Computed values

When TiNbO4 [Cmmm] is calculated with PBEsol, the volume is 11.0 Å³ per atom.